First-principles data

Calculations on a near-interface V_Ga for Si3N4 on polar-face Al0.25Ga0.75N (3.2 Å into the Al0.25Ga0.75N from interface 1, the metal face, (0001), of Al0.25Ga0.75N against Si3N4) with TASK (remark: one site in one model; one charge is only metastable; the defect moves or rebonds away from this site; includes a wider rearrangement of the stack; a broken-symmetry spin state; the same calculation in HSE06 missed its lab check) yield a transition level above valence band of Al0.25Ga0.75N (+2/+1) of -0.21 eV.
With TASK, we obtain for an O vacancy with added 2 H near the interface of Al2O3 on Al0.25Ga0.75N(0001) (0.8 Å into the amorphous Al2O3 from interface 1, the Ga face, (0001), of Al0.25Ga0.75N against Al2O3) (remark: one site in one model; a metastable level in HSE06; the passivant doesn't stay bonded at the defect; includes a wider rearrangement of the stack; its depth differs with its charge; the same calculation in HSE06 missed its lab check) a transition level above valence band of Al0.25Ga0.75N (+4/+3) of 2.10 eV and a transition level above valence band of Al0.25Ga0.75N (+3/+2) of 0.00 eV.
Calculations on V_Al near the interfaces of SiO2 on polar-terminated Al0.25Ga0.75N (5.9 Å into the Al0.25Ga0.75N from interface 1, the metal face, (0001), of Al0.25Ga0.75N against SiO2, at a site bonded to 4 N) with HSE06 (remark: one site in one model; a metastable level; the defect moves or rebonds away from this site; not converged with the cell's size; an unsure charge correction; this method missed its lab check) yield a transition level above valence band of Al0.25Ga0.75N (+3/+2) of 1.12 eV, a transition level below conduction band of Al0.25Ga0.75N (+3/+2) of 2.60 eV, a transition level above valence band of amorphous SiO2 (+3/+2) of 2.02 eV and a transition level below conduction band of amorphous SiO2 (+3/+2) of 5.46 eV.